Calculated properties

trigonal Si₃CSn₂ (space group P3m1, #156) (at 8 GPa) was studied in r2SCAN+rVV10, where its density of states within about 0.2 eV of the Fermi energy equals 0.332 states/eV per atom.

orthorhombic RuCoIrSi₆ (space group Imm2, #44) was studied in PBE, where its density of states within about 0.2 eV of the Fermi energy equals 0.346 states/eV per atom.

tetragonal Sr₂HfRuO₆ (space group I4/m, #87) (+2% biaxial strain in the (001) plane, other dimensions held) was studied in r²SCAN, where its density of states within about 0.2 eV of the Fermi energy equals 0.276 states/eV per atom, its electron spin polarization in an energy window around EF equals -100 % and its maximum spin magnetic moment on a single atom equals 1.484 μ_B.

Within AM05, NiCu4 (space group R-3m) is found to have a density of states within about 0.2 eV of the Fermi energy of 0.469 states/eV per atom.

Within SCAN, low-temperature LaIr₂Si₂ is found to have a density of states within about 0.2 eV of the Fermi energy of 0.304 states/eV per atom.

Within PBE, monoclinic CuCo₂AlO₄ (space group C2/m, #12) (at 12 GPa) is found to have a density of states within about 0.2 eV of the Fermi energy of 0.314 states/eV per atom.

hexagonal WNbP₂Cl₂ (space group P6̄m2, #187) was studied in r²SCAN, where its density of states within about 0.2 eV of the Fermi energy equals 0.494 states/eV per atom.

WC-type molybdenum phosphide (at 4.5 GPa) was studied in PBE, where its density of states within about 0.2 eV of the Fermi energy equals 0.388 states/eV per atom, its ⟨vF⟩ equals 6.217 10⁵ m/s, its isotropically averaged Drude plasma energy equals 5.508 eV, its basal-plane Drude plasma energy ħω_p equals 5.202 eV, its c-axis unscreened plasma energy equals 6.075 eV and its product of resistivity and electron mean free path, averaged over directions equals 11.11 10⁻¹⁶ Ω m².

Within PBEsol, monoclinic Mo₂O₃S₃ (space group C2/m, #12) is found to have a density of states within about 0.2 eV of the Fermi energy of 0.340 states/eV per atom.

Within PBE+D3(BJ), BiVSe4 (space group Cm) (at 1 GPa) is found to have a density of states within about 0.2 eV of the Fermi energy of 0.538 states/eV per atom, an electron spin polarization in an energy window around EF of 8.63 % and a maximum spin magnetic moment on a single atom of 0.314 μ_B.

Within r²SCAN, orthorhombic Ti₃ZrN₂ (space group Amm2, #38) (at 15 GPa) is found to have a density of states within about 0.2 eV of the Fermi energy of 0.427 states/eV per atom.

Within r²SCAN, orthorhombic Ta₂Mo₃Co₃ (space group Amm2, #38) is found to have a density of states within about 0.2 eV of the Fermi energy of 1.177 states/eV per atom.

trigonal Be₂YNbSi₂ (space group P3̄m1, #164) (-2% biaxial strain in the (0001) plane) was studied in r²SCAN, where its density of states within about 0.2 eV of the Fermi energy equals 0.193 states/eV per atom.

hexagonal Na₂NI (space group P6̄m2, #187) (on the lattice of Na2NBr) was studied in r2SCAN+D4, where its density of states within about 0.2 eV of the Fermi energy equals 0.377 states/eV per atom.

Zr2Ir (space group I4/mcm) (+0.5% biaxial strain in the (001) plane) was studied in PBEsol, where its density of states within about 0.2 eV of the Fermi energy equals 1.202 states/eV per atom, its total energy per atom referenced to zero strain equals 0.912 meV atom⁻¹ and its mean biaxial stress (tension positive) equals 1.465 GPa.

fcc copper (+1.6% uniaxial strain along [110]) was studied in r²SCAN, where its density of states within about 0.2 eV of the Fermi energy equals 0.283 states/eV per atom, its ⟨vF⟩ equals 11.51 10⁵ m/s, its total energy per atom referenced to zero strain equals 0.960 meV atom⁻¹ and its uniaxial stress (tension positive) equals 1.808 GPa.